DFT results

Compound, Space group, System, Functional, Remark, "Equilibrium activation energy of diffusion by V vacancies, from its most stable site (V-rich) [eV]", "Equilibrium activation energy of diffusion by V vacancies, from its most stable site (N-rich) [eV]"
V2N, P-31m, "dissolved Pt, rich limits set by the pure elements or spontaneous vacancies, ignoring other compounds", r2SCAN, this method missed its lab check, 4.90, 3.17